Computed values

With r2SCAN+rVV10, we obtain for P42/nmc tetragonal HfO₂ containing 3.12% barium and 6.25% tantalum on the metal sites (fully relaxed, single Hf₂₉Ta₂BaO₆₄ SQS) (remark: the tetragonal cell is distorted, and is tetragonal only on average) a mean atomic charge of Ta from Bader analysis of 3.02 e, a mean atomic charge of Hf from Bader analysis of 2.74 e, a mean atomic charge of Ba from Bader analysis of 1.53 e and a mean atomic charge of O from Bader analysis of -1.36 e.